Calculated properties

Compound, Space group, Functional, Volume [Å3/atom]
GeSnO4, C2, r²SCAN, 19.0